Task: estimate the r²SCAN result for neutral oxygen in an interstitial position (O_i) in CuF3 [P6322, hexagonal] (24-atom cell) (remark: doubtful).
Answer: largest spin moment on one atom 1.126 μB

Task: estimate the r²SCAN result for VO2 (100) [P-1, triclinic] (9.2 Å film).
Answer: largest spin moment on one atom 1.358 μB

Q: What does GGA-PBEsol give for CuAg2Co (11-20) [R3m, rhombohedral] (5.4 Å film)?
A: The largest spin moment on one atom is 1.807 μB.

Q: What does GGA-PBEsol give for zirconium substituting for copper (ZrCu) in 3R-GaCuO2 (14.3% Zr) (remark: doubtful: differences from other cells or methods may come from unequal k-meshes, smearings or other settings)?
A: The largest spin moment on one atom is 0.252 μB.

Task: estimate the WC result for V2OF4 [P-1, triclinic].
Answer: largest spin moment on one atom 1.940 μB

Q: What does r²SCAN give for Lu2MnSe4 [I41/amd]?
A: The largest spin moment on one atom is 4.381 μB.

Q: What does GGA-PBEsol give for GaMn2Ge [I4mm, tetragonal] (remark: doubtful)?
A: The largest spin moment on one atom is 0.000 μB.

Task: estimate the r²SCAN result for LiTiSi2O6 [C2/c].
Answer: largest spin moment on one atom 0.724 μB